Q: What does DFT-HSE06 give for polar orthorhombic (Pca21) Hf0.25Zr0.75O2 with Ga on 12.5% of the cation sites and compensating vacancies on 3.12% of the O sites (stress-free, one quasi-random Zr21Hf7Ga4O62 cell) (remark: not checked against measurements; the polar phase is strongly distorted; uncertain, as one strain is very soft)?
A: The B_VRH is 178 GPa and the modulus of rigidity (Hill average) is 78 GPa.

Task: estimate the DFT-HSE06 result for Pca2₁ ZrO₂ with 6.25% Al on cation sites and 3.12% Cl on anion sites (σ = 0, single SQS configuration, Zr₃₀Al₂O₆₂Cl₂) (remark: not checked against measurements; uncertain, as one strain is very soft).
Answer: B_VRH 159 GPa and modulus of rigidity (Hill average) 83 GPa

Q: What does r²SCAN+rVV10 give for polar orthorhombic (Pca21) Hf0.5Zr0.5O2 with La on 12.5% of the cation sites and Mo on 6.25% of the cation sites (stress-free, one quasi-random Hf13Zr13La4Mo2O64 cell) (remark: not checked against measurements; uncertain, as one strain is very soft)?
A: The B_VRH is 174 GPa and the modulus of rigidity (Hill average) is 81 GPa.

Q: What does r²SCAN+rVV10 give for charge-compensated Ho-doped tetragonal Hf₀.₅Zr₀.₅O₂ (P42/nmc) with Ho on 12.5% of cation sites and vacancies on 3.12% of O sites (σ = 0, single SQS configuration, Hf₁₄Zr₁₄Ho₄O₆₂) (remark: not checked against measurements)?
A: The B_VRH is 194 GPa and the modulus of rigidity (Hill average) is 69 GPa.

Task: estimate the DFT-HSE06 result for polar orthorhombic (space group No. 29) Hf₀.₅Zr₀.₅O₂ with Ca on 3.12% of cation sites, compensating V_O on 1.56% and uncompensated V_O on 1.56% of O sites (σ = 0, single SQS configuration, Zr₁₆Hf₁₅CaO₆₂) (remark: not checked against measurements).
Answer: B_VRH 208 GPa and modulus of rigidity (Hill average) 104 GPa

Q: What does r²SCAN+rVV10 give for Ho-doped m-HfO₂ (P21/c), 12.5 cat% Ho, with 3.12% compensating O vacancies (σ = 0, single SQS configuration, Hf₂₈Ho₄O₆₂) (remark: not checked against measurements)?
A: The B_VRH is 192 GPa and the modulus of rigidity (Hill average) is 93 GPa.

Task: estimate the DFT-r2SCAN result for Pca2₁ Hf₀.₇₅Zr₀.₂₅O₂ with 6.25% Ge on the cation sites (σ = 0, single SQS configuration, Hf₂₃Zr₇Ge₂O₆₄) (remark: not checked against measurements; uncertain, as one strain is very soft).
Answer: B_VRH 183 GPa and modulus of rigidity (Hill average) 94 GPa

Task: estimate the r²SCAN+rVV10 result for monoclinic (P21/c) ZrO2 with La on 12.5% of the cation sites and Mo on 6.25% of the cation sites (stress-free, one quasi-random Zr26La4Mo2O64 cell) (remark: not checked against measurements; the monoclinic phase is strongly distorted).
Answer: B_VRH 138 GPa and modulus of rigidity (Hill average) 60 GPa

Task: estimate the r²SCAN+rVV10 result for polar Pca2₁ ZrO₂ with cation-site fractions of 6.25% Mg and 12.5% Nb (σ = 0, single SQS configuration, Zr₂₆Nb₄Mg₂O₆₄) (remark: not checked against measurements).
Answer: B_VRH 190 GPa and modulus of rigidity (Hill average) 101 GPa

Q: What does DFT-PBEsol give for polar Pca2₁ HfO₂ with cation-site fractions of 6.25% Si and 6.25% Ti (σ = 0, single SQS configuration, Hf₂₈Si₂Ti₂O₆₄) (remark: not checked against measurements; the polar phase is strongly distorted; uncertain, as one strain is very soft)?
A: The B_VRH is 152 GPa and the modulus of rigidity (Hill average) is 65 GPa.

Task: estimate the r²SCAN+rVV10 result for Hf₀.₇₅Zr₀.₂₅O₂ with the monoclinic P21/c structure and 6.25% cationic substitution by Si (σ = 0, single SQS configuration, Hf₂₃Zr₇Si₂O₆₄) (remark: not checked against measurements).
Answer: B_VRH 207 GPa and modulus of rigidity (Hill average) 94 GPa

Q: What does r²SCAN+rVV10 give for tetragonal (P42/nmc) Hf0.5Zr0.5O2 with La on 9.38% of the cation sites and V on 9.38% of the cation sites (stress-free, one quasi-random Hf13Zr13La3V3O64 cell) (remark: not checked against measurements; the tetragonal cell is distorted, and is tetragonal only on average)?
A: The B_VRH is 179 GPa and the modulus of rigidity (Hill average) is 49 GPa.

Q: What does DFT (LDA) give for polar orthorhombic (Pca21) Hf0.5Zr0.5O2 with Mg on 6.25% of the cation sites and Nb on 12.5% of the cation sites (stress-free, one quasi-random Hf13Zr13Nb4Mg2O64 cell) (remark: not checked against measurements)?
A: The B_VRH is 215 GPa and the modulus of rigidity (Hill average) is 107 GPa.

Q: What does r²SCAN+rVV10 give for gallium-doped Hf₀.₂₅Zr₀.₇₅O₂ in the polar Pca2_1 phase, Ga on 6.25% of cation sites with compensating V_O on 1.56% of O sites (σ = 0, single SQS configuration, Zr₂₃Hf₇Ga₂O₆₃) (remark: not checked against measurements)?
A: The B_VRH is 202 GPa and the modulus of rigidity (Hill average) is 93 GPa.

Q: What does r²SCAN+rVV10 give for polar Pca2₁ ZrO₂ with cation-site fractions of 3.12% Ca and 3.12% W (σ = 0, single SQS configuration, Zr₃₀CaWO₆₄) (remark: not checked against measurements)?
A: The B_VRH is 198 GPa and the modulus of rigidity (Hill average) is 104 GPa.

Task: estimate the DFT-PBEsol result for polar Pca2₁ ZrO₂ with cation-site fractions of 3.12% Si and 3.12% Ce (σ = 0, single SQS configuration, Zr₃₀SiCeO₆₄) (remark: not checked against measurements; uncertain, as one strain is very soft).
Answer: B_VRH 196 GPa and modulus of rigidity (Hill average) 92 GPa